First-principles data

Q: What does DFT-PBEsol give for Rb₂TeBr₄I₂ in No. 87?
A: The hole effective mass mh* harmonically averaged over directions is 1.075 m_0, the Hill shear modulus is 4.52 GPa, the VRH Young's modulus is 11.90 GPa, the elastic constant C11 is 17.14 GPa and the elastic constant C12 is 4.68 GPa.

Q: What does vdW-DF give for an atomically thin sheet of In₂Sb₄Te₉ in No. 8 (thickness 1 layer)?
A: The hole effective mass mh* harmonically averaged over directions is 0.306 m_0.

Task: estimate the r2SCAN+rVV10 result for Sn₂HfSiO₆ in No. 146.
Answer: hole effective mass mh* harmonically averaged over directions 0.471 m_0

Task: estimate the DFT-PBEsol result for Cs4LiAg3Ti2Te8 in C2.
Answer: hole effective mass mh* harmonically averaged over directions 0.753 m_0 and formation energy referenced to the C222 phases of Cs₂Li₂TiTe₄ and Cs₂Ag₂TiTe₄ 0.056 meV atom⁻¹

Q: What does v2-sregTM give for Ba₂Sr₂Se₃Te in No. 47?
A: The hole effective mass mh* harmonically averaged over directions is 0.479 m_0.

Task: estimate the DFT-PBEsol result for MgAgCl₃ in No. 11 (remark: doubtful).
Answer: hole effective mass mh* harmonically averaged over directions 1.751 m_0

Q: What does HLE16 give for AlNbO₄ in No. 15 (remark: doubtful)?
A: The hole effective mass mh* harmonically averaged over directions is 1.421 m_0.

Q: What does optB86b-vdW give for an atomically thin sheet of HfSn₂S₄Se₂ in No. 12 (thickness 1 layer)?
A: The hole effective mass mh* harmonically averaged over directions is 0.222 m_0.

Q: What does rVV10 give for an atomically thin sheet of RhClI₂ in No. 12 (thickness 1 layer)?
A: The hole effective mass mh* harmonically averaged over directions is 3.439 m_0.

Task: estimate the r2SCAN+D3(BJ) result for an atomically thin sheet of Sn₃O₄ in No. 14 (2L).
Answer: hole effective mass mh* harmonically averaged over directions 0.778 m_0

Task: estimate the rev-vdW-DF2 result for Sn₃SiGe₂N₈ in No. 8.
Answer: hole effective mass mh* harmonically averaged over directions 0.779 m_0

Q: What does vdW-DF-cx give for an atomically thin sheet of InRhBr₆ in No. 5 (thickness 1 layer)?
A: The hole effective mass mh* harmonically averaged over directions is 4.956 m_0.